Simulation summary

compound; symmetry; system; method; remark; highest phonon wavenumber at q = 0 (without LO–TO splitting) [cm-1]
AuLi; #141; -; HSE; without LO-TO splitting; 356
GaH6Y; #166; biaxial ε_∥ = +2%, (0001) plane; HSE; without LO-TO splitting; 1640